Simulation summary

Q: What does hybrid DFT (HSE06) give for BaWO$_{4}$ (I4$_{1}$/amd)?
A: The computed least direct gap is 6.19 eV, the density is 5.50 g/cm³ and the energy above competing phases is 20 meV/atom.
Experiment gives BaWO4 (tetragonal, I41/a) a density of 6.35 g/cm³.

Q: What does r2SCAN+U give for Mn(PF6)F (Imma)?
A: The largest atomic moment is 4.10 μB, the magnetisation is 0.00 T and the lead of parallel spins over the best other order is -12 meV per magnetic atom.

Task: estimate the DFT (r2SCAN) result for ThPt2Ge2 (P21/c) (no spin).
Answer: density 13.35 g/cm³, cohesive energy 6.01 eV/atom and states at Fermi level 0.329 per eV per atom

Task: estimate the PBEsol+U+V (U and V by linear response) result for RbPdCrF6 (F-43m) (element: Pd).
Answer: largest moment of an atom by PBEsol+U+V 2.47 μB

Q: What does r2SCAN+U give for LiFePO$_{5}$ (C2/m)?
A: The energy of formation is -1.89 eV/atom.

Q: What does r2SCAN+rVV10 give for Np2Se5 (P42/nmc)?
A: The largest atomic moment is 3.45 μB, the magnetisation is 0.00 T, the size of the spin polarisation at Fermi level is 0.0 % and the lead of parallel spins over the best other order is -76 meV per magnetic atom.

Q: What does DFT (r2SCAN) give for Am$_{2}$Mo$_{3}$Si$_{4}$ (P2$_{1}$/c)?
A: The net moment is 0.00 μB/atom.

Q: What does DFT (r2SCAN) give for GdFe$_{6}$Sn$_{6}$ (P6/mmm)?
A: The largest atomic moment is 7.28 μB, the magnetisation is 0.38 T, the size of the spin polarisation at Fermi level is 21 % and the lead of parallel spins over the best other order is -26 meV per magnetic atom.